Calculated properties

(010) Y<sub>2</sub>LuScO<sub>6</sub> surface (space group P2<sub>1</sub>/c), 5.5 Å film by DFT (PBEsol) -> electron affinity 2.47 eV
CrPS<sub>4</sub> (chromium thiophosphate) (space group C2/m), isolated sheet, 2 layers by DFT-LDA -> electron affinity 5.06 eV
CaSnO<sub>3</sub> (calcium stannate), film with its surfaces parallel to the (110) planes, about 12 Å thick (on the ordered crystal's own axes), with Pb for the outermost Ca by PBEsol+D3(BJ) -> electron affinity 3.84 eV
(001) YFeF<sub>6</sub> surface (space group Fm-3m), 12.3 Å film by DFT (PBEsol) -> electron affinity 6.60 eV
WMoSSe3, sheet by HSE06+SOC (remark: doubtful) -> electron affinity 3.93 eV
CoO<sub>8</sub>Cl<sub>2</sub> (space group R-3), isolated sheet, 2 layers by mBEEF -> electron affinity 6.35 eV
CeH2P2O6 (space group P-3m1), freestanding sheet, N = 2 layers by r2SCAN+D4 -> electron affinity 5.31 eV
BiSb<sub>3</sub>Te<sub>6</sub>, film with its surfaces parallel to the (010) planes, about 8 Å thick (on the ordered crystal's own axes) by TASK -> electron affinity 3.87 eV
(010) Pb<sub>3</sub>Zn<sub>2</sub>S<sub>2</sub>Te<sub>3</sub> surface (space group Cm), 6.1 Å film by r2SCAN+rVV10 -> electron affinity 4.60 eV
(100) ScGeTaO<sub>6</sub> surface (space group P4<sub>2</sub>nm), 4.6 Å film by r2SCAN meta-GGA -> electron affinity 3.90 eV
GeSi5 (space group P2/c), (001) surface, 4.1 Å film, hydrogen-capped by DFT (PBEsol) -> electron affinity 3.06 eV
(11-20) Ca<sub>2</sub>MgO<sub>3</sub> surface (space group P-3m1), 8.1 Å film by sX-LDA -> electron affinity 1.63 eV
(100) InGa<sub>2</sub>As<sub>2</sub>Sb surface (space group I-4m2), 8.4 Å film by r2SCAN meta-GGA -> electron affinity 4.00 eV
KTe (space group P63/mmc), (11-20) surface, 13.9 Å film by r2SCAN+rVV10 -> electron affinity 2.95 eV
(11-20) CoOsF<sub>6</sub> surface (space group R-3), 7.8 Å film by HSE06 hybrid DFT -> electron affinity 5.97 eV
(010) Pb<sub>3</sub>S<sub>2</sub>Te surface (space group C2/c), 19.5 Å film by LAK -> electron affinity 3.96 eV
(100) YAgS<sub>2</sub> surface (space group C2), 6.6 Å film by r2SCAN meta-GGA -> electron affinity 3.37 eV
K2RuBr6 (space group C2/m), (110) surface, 11.7 Å film by r2SCAN+D3(BJ) -> electron affinity 5.57 eV
(110) LaSO surface (space group Cmce), 8.0 Å film by HSE06@PBE -> electron affinity 1.36 eV
LuMoO4Cl (space group P-1), (010) surface, 11.9 Å film by HISS+SOC -> electron affinity 4.90 eV
ZrTiSe<sub>4</sub> (space group C2/m), isolated sheet, 2 layers by HSE06+D3(BJ) (remark: doubtful: this k-mesh is coarse for a metal) -> electron affinity 5.25 eV
(11-20) NaCd<sub>4</sub>P<sub>3</sub> surface (space group R-3m), 8.6 Å film by DFT (PBEsol) -> electron affinity 4.32 eV
Na<sub>2</sub>HfI<sub>6</sub> (space group R-3), isolated sheet, 2 layers by mBEEF -> electron affinity 4.26 eV
GeSbTe3 (space group R-3), sheet, 2 layers by optB86b-vdW -> electron affinity 4.45 eV
Li<sub>2</sub>ZrF<sub>6</sub> (lithium hexafluorozirconate) (space group P-31m), (10-10) surface, 12.9 Å film by r2SCAN+rVV10 -> electron affinity 1.82 eV
AuPS<sub>2</sub> (space group Pm), isolated sheet, 3 layers by HSE06+D3 (remark: doubtful) -> electron affinity 3.66 eV
LaH<sub>2</sub>Cl (space group R-3m), isolated sheet, 3 layers by HISS -> electron affinity 3.40 eV
Cs2UBr6(111) (space group Fm-3m), 19.1 Å thin film by r2SCAN meta-GGA (remark: doubtful: the run may have ended in a false, metastable or unconverged electronic or spin state) -> electron affinity 3.74 eV
SbP5 (space group P21/m), (001) surface, 10.8 Å film by r2SCAN meta-GGA -> electron affinity 4.70 eV
Rb<sub>2</sub>HfF<sub>6</sub> (rubidium hexafluorohafnate) (space group P-3m1), (11-20) surface, 12.2 Å film by OFR2 -> electron affinity 1.46 eV
(100) RbCaSb surface (space group P4/nmm), 8.0 Å film by vdW-DF3-opt2 -> electron affinity 3.09 eV
BaMoO<sub>4</sub> (barium molybdate) (space group P2<sub>1</sub>/m), (001) surface, 14.9 Å film by HLE16 -> electron affinity 3.15 eV